At the HSE06 (partly with r²SCAN force constants) + T-matrix and Boltzmann transport level, Sc replacing C in 3C-carborundum in F-43m, no. 216 (defect charge +3, off-center Sc resembling an interstitial next to a vacancy, scattering by free carriers excluded, 1e20 defects per cm³) (remark: the same calculation in r2SCAN missed its lab check on dopants that give free carriers; from a small supercell, whose images affect the defect strongly; rough, as an atom is too loosely held to be harmonic) shows a lattice thermal conductivity at 300 K (with only the defect's mass change) of 330 W/(m K).
At the HSE06 (partly with r²SCAN force constants) + T-matrix and Boltzmann transport level, Pt replacing Ga in β-gallium sesquioxide (1×10²⁰ defects per cm³ on octahedral gallium sites, each of charge +1, ignoring scattering by free electrons and holes, mean over crystal directions) (remark: the same calculation in r2SCAN missed its lab check on dopants that give free carriers; the defect's scattering is probably a little low) shows a lattice thermal conductivity at 300 K (free paths limited by boundaries to 20 nm) of 5.29 W/(m K), a lattice thermal conductivity at 300 K (free paths limited by boundaries to 100 nm) of 8.28 W/(m K) and a lattice thermal conductivity at 300 K (free paths limited by boundaries to 1000 nm) of 12.2 W/(m K).
According to PBEsol (partly with r²SCAN force constants) + T-matrix and Boltzmann transport, Re replacing Al in sapphire (aluminum(III) oxide) (charge state +1, 3 unpaired electrons, free-carrier scattering neglected, defect concentration 1 × 10²⁰ cm⁻³, directionally averaged) (remark: the same calculation in r2SCAN missed its lab check on dopants that give free carriers; leaves out scattering by the defect's spin or reorientation; may not be converged in the phonon mesh) has a lattice thermal conductivity at 300 K (with only the defect's mass change) of 25.9 W/(m K).
According to HSE06 (partly with r²SCAN force constants) + T-matrix and Boltzmann transport, Be replacing Al in w-aluminium nitride (direction-averaged, defect charge -1, carrier-phonon scattering not included) (remark: the same calculation in r2SCAN missed its lab check on dopants that give free carriers; the defect's scattering is probably a little low) has a lattice thermal conductivity at 300 K (1e17 defects/cm³) of 340 W/(m K), a lattice thermal conductivity at 300 K (1e18 defects/cm³) of 339 W/(m K), a lattice thermal conductivity at 300 K (1e19 defects/cm³) of 328 W/(m K), a lattice thermal conductivity at 300 K (1e20 defects/cm³) of 259 W/(m K) and a lattice thermal conductivity at 300 K (1e21 defects/cm³) of 130 W/(m K).
At the r²SCAN + T-matrix and Boltzmann transport level, S replacing O in rhombohedral ZnInGaO4 (IGZO) in R3m, no. 160 (ordered configuration, O site (1 Ga, 3 Zn neighbors), charge state q = 0, n_def = 1 × 10²⁰ cm⁻³, direction-averaged) (remark: this method missed its lab check; the real, disordered material conducts heat much less well) shows a lattice thermal conductivity at 300 K (with only the defect's mass change) of 24.6 W/(m K) and a lattice thermal conductivity at 300 K (with only the defect's force-constant change) of 22.1 W/(m K).
According to r²SCAN + T-matrix and Boltzmann transport, Er at a substitutional site in cubic C (carbon) in Fd-3m, no. 227 (charge state -1, free-carrier scattering neglected, defect concentration 1 × 10²⁰ cm⁻³) (remark: this method missed its lab check on dopants that give free carriers) has a lattice thermal conductivity at 300 K (free paths limited by boundaries to 20 nm) of 58.8 W/(m K), a lattice thermal conductivity at 300 K (free paths limited by boundaries to 100 nm) of 148 W/(m K) and a lattice thermal conductivity at 300 K (free paths limited by boundaries to 1000 nm) of 262 W/(m K).